V2AlC (space group P63/mmc), H trapped at a vacancy of V, H next to 3 V, one Al atom moved from its own site to a site of V
functional: r²SCAN+rVV10 on rescaled r²SCAN geometries
remark: not checked against measurements
binding energy of interstitial H to the vacancy (positive if they attract, without zero-point energy): 0.63 eV
binding energy of interstitial H to the vacancy (positive if they attract, with zero-point energy from r2SCAN): 0.61 eV

non-crystalline SiO2 with 4.1 surface OH groups per square nanometer, reaction O-[C4H12NSi]* + HfCpCl3 → O-Hf(C5H5)Cl2* + [C4H12NSi]Cl (HfCpCl3 = trichloro(cyclopentadienyl)hafnium) at a full inhibitor layer of bis(dimethylamino)dimethylsilane (bound by SiMe2(NMe2)2 + H* → SiC4H12N* + C2H7N; 2.1 per nm²), less one molecule per cell,, 1.45 nm² cell, gas at 10 Pa
functional: transition-state theory on r²SCAN+rVV10
remark: not checked against measurements; one patch of a glass that a learned potential made; the reference layer relaxed to a lower form; the slab has a lower form; with estimated vibrations
log10 of the net rate per site in s⁻¹, ignoring competing reactions (150 °C): -14.7
log10 of the net rate per site in s⁻¹, ignoring competing reactions (250 °C): -12.1
log10 of the net rate per site in s⁻¹, ignoring competing reactions (350 °C): -10.4

bare TiN(100), reaction [C4H7O]* + Mo(cht)(CO)3 → [C4H7O]Mo(cht)(CO)2* + CO (Mo(cht)(CO)3 = tricarbonyl(cycloheptatriene)molybdenum) at a full inhibitor layer of butanal (bound by butanal → C4H7O* + ½ H2; 5.6 per nm²), less one molecule per cell,, 1.78 nm² cell, gas at 10 Pa
functional: transition-state theory on rev-vdW-DF2//r²SCAN+rVV10
remark: not checked against measurements; a spectator ligand has slipped on or left its metal; from a constrained structure, not a true saddle; its electronic state is in doubt; the separated products may be too high; with estimated vibrations
log10 of the net rate per site in s⁻¹, ignoring competing reactions (150 °C): -23.1
log10 of the net rate per site in s⁻¹, ignoring competing reactions (250 °C): -19.2
log10 of the net rate per site in s⁻¹, ignoring competing reactions (350 °C): -16.6

clean molybdenum (110) surface, ordered monolayer of the phosphonic acid C12H27O3P (R-PO(OH)2 → RPO3* + H2, R = dodecyl), 4.09 molecules per nm², 2 per cell
functional: optB88-vdW on rev-vdW-DF2 geometries
remark: not checked against measurements
reaction energy per molecule (from the uncoated surface and the gas, negative if favourable): -4.67 eV